Computed values

| Crystal | Space group | Theory | Result |
|---|---|---|---|
| GeSSe | #156 | PBE+D3(BJ) | density of electronic states g(E) within roughly 0.2 eV on either side of the Fermi level 0.206 states/eV per atom; G<sub>VRH</sub> 20.73 GPa; Hill Young's modulus E<sub>H</sub> 52.90 GPa; elastic modulus C<sub>11</sub> 122.0 GPa; elastic modulus C<sub>12</sub> 54.71 GPa; elastic modulus C<sub>13</sub> 13.61 GPa |
| ZrSF2 | P4/mmm | r2SCAN+SOC | volume per atom 21.3 Å^3/atom |